## In2Te (P-3m1)
r²SCAN+rVV10 results
total magnetic moment per atom: 0.00 μB/atom